{"compound": "Fe7Ru", "space_group": "P-6m2", "system": "at 16 GPa", "method": "rev-vdW-DF2", "calculated E_gap [eV]": 0.0}
{"compound": "tetragonal ditantalum nitride", "space_group": "I41/amd", "method": "PBE+rVV10L", "calculated E_gap [eV]": 0.0, "lab value": "Ta2N (hexagonal, P63/mmc): band gap 0 eV (metallic, no gap)"}
{"compound": "monoclinic ordered Sn0.25Ge0.75Se0.5S0.5", "space_group": "Pm", "system": "+1.5% (001) biaxial strain", "method": "HSE06@PBE", "calculated E_gap [eV]": 1.5}
{"compound": "monoclinic Ga4Al3As7", "space_group": "Cm", "system": "+2.4% (100) biaxial strain", "method": "HSE06@PBE", "calculated E_gap [eV]": 1.5}
{"compound": "monoclinic ordered Sn0.25Ge0.75O2", "space_group": "P2", "system": "-1% axial strain in the [001] direction", "method": "DFT-r2SCAN", "calculated E_gap [eV]": 2.4}
{"compound": "hexagonal KSn2AsF2", "space_group": "P-6m2", "system": "under an applied pressure of 2 GPa", "method": "rev-vdW-DF2", "remark": "doubtful: the gap is so narrow that the bands may be crossed or inverted", "calculated E_gap [eV]": 0.1}
{"compound": "tetragonal HgSWO6", "space_group": "P-421m", "method": "PBE0@PBE", "calculated E_gap [eV]": 3.8}
{"compound": "cubic antimony", "space_group": "Fm-3m", "method": "LDA+SOC", "calculated E_gap [eV]": 0.0, "lab value": "Sb (amorphous): band gap 0.1 eV"}
{"compound": "rutile zinc difluoride", "system": "-0.8% axial strain in the [100] direction", "method": "HSE06@PBE", "calculated E_gap [eV]": 6.1, "lab value": "unstrained ZnF2 (P42/mnm): band gap 7.0 eV"}
{"compound": "cubic ordered CdTe0.25Se0.75", "space_group": "P-43m", "method": "HSE06@PBE", "calculated E_gap [eV]": 1.3}
{"compound": "tetragonal germanium oxide", "method": "HSE06@PBE", "calculated E_gap [eV]": 3.0, "lab value": "band gap 4.68 eV (rutile)"}
{"compound": "rhombohedral ordered In0.6Ga0.4P0.4As0.6", "space_group": "R3m", "system": "+0.5% (0001) biaxial strain", "method": "r2SCAN+rVV10", "calculated E_gap [eV]": 0.3}
{"compound": "monoclinic Li2AsPS6", "space_group": "Cm", "system": "under biaxial strain of +3% in the (100) plane, other dimensions fixed", "method": "HSE06@PBE", "calculated E_gap [eV]": 2.6}
{"compound": "monoclinic Na2In2S3", "space_group": "C2/m", "system": "+0.8% (010) biaxial strain", "method": "DFT-PBE", "calculated E_gap [eV]": 1.4}
{"compound": "ZrSeTe", "system": "freestanding sheet", "method": "DFT-HSE06", "calculated E_gap [eV]": 0.8}
{"compound": "trigonal titanium(IV) sulfide", "space_group": "P-3m1", "system": "under biaxial strain of +2.4% in the (0001) plane, other dimensions fixed", "method": "r2SCAN+rVV10", "calculated E_gap [eV]": 0.3, "lab value": "unstrained TiS2 (P-3m1): band gap 0.2 eV (approximate, degenerate semiconductor)"}
{"compound": "C", "space_group": "Fd-3m", "system": "+1.5% biaxial strain in the (001) plane", "method": "GW (G0W0@PBE)", "calculated E_gap [eV]": 4.9, "lab value": "unstrained C (diamond, Fd-3m): band gap 5.6 eV (300 K)"}
{"compound": "Sn3Sb4", "space_group": "P63/m", "system": "at 3 GPa", "method": "DFT (LDA)", "calculated E_gap [eV]": 0.0}
{"compound": "tetragonal ordered Sn0.5Ge0.25Si0.25O2", "space_group": "I-4", "method": "HSE06@PBE", "calculated E_gap [eV]": 3.4}
{"compound": "cubic ordered TlMg0.5Zn0.5H3", "space_group": "Fm-3m", "system": "+2.4% (110) biaxial strain", "method": "GW (G0W0@PBE)", "calculated E_gap [eV]": 1.6}
{"compound": "α-quartz SiO2", "space_group": "P3121", "method": "PBE+D3(BJ)", "calculated E_gap [eV]": 5.9, "lab value": "band gap 9.0 eV (quartz, approximate)"}
{"compound": "orthorhombic ZrGe2SiO8", "space_group": "Cmmm", "method": "HSE06@PBE", "calculated E_gap [eV]": 4.0}
{"compound": "Ga5Al3As8", "space_group": "P3m1", "system": "P3m1 order with 12% unlike pairs", "method": "HSE06@PBE", "calculated E_gap [eV]": 1.2}
{"compound": "trigonal HfZrSnO6", "space_group": "P3m1", "method": "r2SCAN+rVV10", "calculated E_gap [eV]": 3.0}
{"compound": "monoclinic La2YLuO6", "space_group": "Pm", "system": "uniaxial [001] strain of -3%, laterally clamped", "method": "DFT-r2SCAN", "calculated E_gap [eV]": 4.6}
{"compound": "hexagonal nickel(II) selenide", "space_group": "P63/mmc", "system": "under biaxial strain of +2% in the (0001) plane, other dimensions fixed", "method": "DFT-PBEsol", "calculated E_gap [eV]": 0.0}
{"compound": "CuBr", "system": "sheet", "method": "DFT-PBEsol", "calculated E_gap [eV]": 1.6}
{"compound": "rhombohedral ordered GaSe0.5S0.5", "space_group": "R3m", "method": "GW (G0W0@PBE)", "calculated E_gap [eV]": 2.1}
{"compound": "Hg2STe", "space_group": "Pmmn", "method": "SCAN", "calculated E_gap [eV]": 0.0}
{"compound": "rhombohedral GaAl5N6", "space_group": "R3", "system": "fixed InAl5N6 cell", "method": "DFT-HSE06", "calculated E_gap [eV]": 4.6}
{"compound": "rhombohedral ordered InGa0.5Al0.5O3", "space_group": "R3", "method": "r2SCAN+rVV10", "calculated E_gap [eV]": 2.8}
{"compound": "orthorhombic ordered Zr0.75Ti0.25O2", "space_group": "C222", "method": "DFT-HSE06", "calculated E_gap [eV]": 4.6}